Computed values

| compound | system | functional | calculated band gap [eV] |
|---|---|---|---|
| D019 WIr<sub>3</sub> | (0001) facet, 8.8 Å thin film | DFT (r2SCAN) | 0.00 |